Simulation summary

According to a test of r²SCAN+U's magnetic order (no splitting calculated), Cr2TeO6 (P42/mnm) has an average altermagnetic splitting ⟨ΔE⟩ from HSE06 of 0.000 eV.
According to a test of r²SCAN+U's magnetic order (no splitting calculated), Tl2MnCrCl6 (P21/c, no. 14) has an average altermagnetic splitting ⟨ΔE⟩ from HSE06 of 0.000 eV.
At the a test of r²SCAN+U's magnetic order (no splitting calculated) level, LaCoO3 (lanthanum cobalt oxide) (Imma, no. 74) shows an average altermagnetic splitting ⟨ΔE⟩ from HSE06 of 0.000 eV.
At the a study of an altermagnet's splitting in HSE06 (with r²SCAN's k-mesh correction) level, LiMn2AgAs2 (P4222, no. 93) (remark: from a coarse k-mesh) shows an average altermagnetic splitting ⟨ΔE⟩ from HSE06 of 0.102 eV.
At the a study of an altermagnet's splitting in HSE06 (with r²SCAN+U's k-mesh correction) level, HgVO3 (Pnma, no. 62) (remark: from a coarse k-mesh) shows an average altermagnetic splitting ⟨ΔE⟩ from HSE06 of 0.026 eV.
According to a study of an altermagnet's splitting in HSE06 (with r²SCAN's k-mesh correction), Mn2FeCl6 (Pnnm, no. 58) (remark: from a coarse k-mesh) has an average altermagnetic splitting ⟨ΔE⟩ from HSE06 of 0.099 eV.
According to a test of r²SCAN+U's magnetic order (no splitting calculated), MnFeF6 (C2) has an average altermagnetic splitting ⟨ΔE⟩ from HSE06 of 0.000 eV.
At the a study of an altermagnet's splitting in HSE06 (with PBEsol's k-mesh correction) level, Li2MnS2 (I212121, no. 24) (remark: from a coarse k-mesh) shows an average altermagnetic splitting ⟨ΔE⟩ from HSE06 of 0.048 eV.
According to a study of an altermagnet's splitting in HSE06 (with r²SCAN's k-mesh correction), CuFeO2 (cuprous ferrite) (Cc, no. 9) (remark: from a coarse k-mesh) has an average altermagnetic splitting ⟨ΔE⟩ from HSE06 of 0.034 eV.
At the a test of r²SCAN+rVV10's magnetic order (no splitting calculated) level, Mn2SnO6 (P42/mnm, no. 136) shows an average altermagnetic splitting ⟨ΔE⟩ from HSE06 of 0.000 eV.
At the a study of an altermagnet's splitting in HSE06 (with r²SCAN's k-mesh correction) level, LiLaMn2O6 (Pmc21, no. 26) (remark: from a coarse k-mesh) shows an average altermagnetic splitting ⟨ΔE⟩ from HSE06 of 0.015 eV.
At the a test of r²SCAN+U's magnetic order (no splitting calculated) level, CeMoO3 (Pnma) shows an average altermagnetic splitting ⟨ΔE⟩ from HSE06 of 0.000 eV.
According to a test of r²SCAN+rVV10's magnetic order (no splitting calculated), LiTiF4 (I41md, no. 109) has an average altermagnetic splitting ⟨ΔE⟩ from HSE06 of 0.000 eV.
At the HSE06 level, KFeO2 (potassium ferrite) (Ima2, no. 46) shows an average altermagnetic splitting ⟨ΔE⟩ from HSE06 of 0.055 eV.
According to a test of r²SCAN+U's magnetic order (no splitting calculated), NaMnFeF7 (Imma, no. 74) has an average altermagnetic splitting ⟨ΔE⟩ from HSE06 of 0.000 eV.
According to a study of an altermagnet's splitting in HSE06 (with r²SCAN+rVV10's k-mesh correction), FeOF (iron oxyfluoride) (Pmn21, no. 31) (remark: from a coarse k-mesh) has an average altermagnetic splitting ⟨ΔE⟩ from HSE06 of 0.084 eV.